* α-Al2O3, Pt interstitial, charge +4, atom: Pt with 6 O at 1.98 Å and 2 Al at 2.37 Å, part of the defect: DFT-r2SCAN (remark: metastable, as the same atoms form a lower defect) ground-state Bader charge of Pt 1.24 e
* rearranged form of bare monoclinic HfO2(001), then modified (O replaced by 2 Br: 2.8 per nm²), recoil ejection of HfBr from the surface, kick along the outward normal to the group HfBr as a whole, which has 3 Hf-O and 1 Hf-Br bonds to the surface and whose Hf lies 2.47 Å below the highest atom, 1.06 nm² cell at 0 K: DFT-r2SCAN (remark: not checked against measurements) rigid separation energy of neutral HfBr from the surface (no atoms relaxed) 17.76 eV
* β-Si3N4(0001) terminated with 6.0 NH2 and 6.0 NH groups per nm², reaction Al-N-H* + BCl3 → Al-N-BCl2* + HCl (next cycle's ligand exchange; following N-H* + AlMe3 → N-AlMe2* + CH4 and then N-AlMe2* + NH3 → N-AlMe(NH2)* + CH4 and then N-AlMe(NH2)* + NH3 → N-Al(NH2)2* + CH4; the grafted Al is bonded to one N and two NH2 of the surface), in-plane supercell area of 1.50 nm²: r2SCAN+rVV10 (remark: this method missed its lab check on barriers) forward barrier from the adsorbed state 0.74 eV, energy of the transition state with respect to the infinitely separated reactants -1.37 eV, reverse barrier height measured from the adsorbed product state 0.05 eV, overall ΔE‡ including the desorption step (greatest rise from any state to any that follows it) 1.28 eV
* bare β-Ga2O3(010), surface O atom (bonded to 2 Ga, and to Si of the adsorbate; level with the adsorbate-free surface's top heavy atom) beside reacted SiH4 (split into SiH3 (on O) and H (on Ga)), coverage 0.73 per nm²: HSE06 ΔSCF on r2SCAN+rVV10 geometries (remark: its lab check passed, but had no case like this; the surface is metastable, as it has a lower form; other products may be lower) O 1s core ionization energy (relative to the vacuum level of the surface with no adsorbate, calibrated using one experimental peak) 537.35 eV, XPS chemical shift of O 1s from the substrate component 1.06 eV
* tetragonal P42/nmc Hf0.5Zr0.5O2 co-doped with Sc on 6.25% of cation sites and Cl on 3.12% of anion sites, fully relaxed Hf15Zr15Sc2O62Cl2 supercell, one special quasi-random structure: DFT-HSE06 (remark: not checked against measurements; the tetragonal cell is distorted, and is tetragonal only on average) shortest lattice parameter of the pseudocubic cell 5.117 Å, intermediate pseudocubic lattice constant 5.131 Å, longest pseudocubic axis 5.263 Å
* argutite (GeO2), Fe substituting for Ge, spin magnetic moments of 3 and 2 μB in charge states +1 and 0, respectively: DFT-HSE06 (remark: such energies were too low in their lab check) vertical emission energy for recombination of a conduction band electron with the defect in charge state +1 2.92 eV, optical ionization energy (vertical) for hole detrapping from charge +1 0.85 eV
* tetragonal SrTiO3 (I4/mcm, no. 140), Pt substituting for Ti, charge -1, spin 1/2, about C1 symmetry, nucleus: Ti with 6 O at 1.81 to 2.06 Å, 3.94 Å from the atom with the most spin: PBEsol on HSE06 geometries (remark: hardly checked against measurements for such a metal; some of the distortion may be the host's own) isotropic HFCC of titanium-47 -6.69 MHz, axial component of the ⁴⁷Ti hyperfine tensor, (A∥ − a_iso)/2 -2.11 MHz
* CHCNH* → CHCN* + H* on Al/Cu-terminated η2-CuAl(001) (axes b < c < a): rev-vdW-DF2 (remark: this method missed its lab check) reaction barrier measured from the adsorbed reactant 0.78 eV
* initial complex of TaH2Br3 with BH3 on the gas-phase ligand-exchange pathway to TaH3Br2 + BH2Br, spin singlet: ωB97M-V//ωB97X-D3(BJ) (remark: not checked against measurements) enthalpy at 298 K with respect to the infinitely separated reactants -154.0 kJ/mol
* the reaction O3* → O2* + O* on Rh(211) precovered with 1.7 (MeCp) per nm², 1.78 nm² cell: harmonic transition-state theory on r2SCAN+rVV10//rev-vdW-DF2 (remark: the same calculation in rev-vdW-DF2 missed its lab check on clean surfaces' barriers; the layer rearranges into a lower form than its reference; it may split as it lands; the layer has a lower arrangement that the search missed; no saddle was found on the path; the slab's lower magnetic state isn't used) log10 kb (s⁻¹ per site, unit coverages) at 300 °C -11.5
* tetragonal GaAlSb2 (P-4m2, no. 115), Co substituting for Ga, ordered alloy, elemental reference states for all atomic chemical potentials: rev-vdW-DF2 with HSE06 band edges (remark: not checked against measurements) formation energy with the Fermi level at midgap 1.62 eV, stable charge state q at midgap EF -1 e
* cubic InAl3P4 (P-43m, no. 215), Bi substituting for P, chemically ordered alloy: DD-RSH-CAM full width at half maximum of the emission band at 300 K for electron capture at charge +1 0.30 eV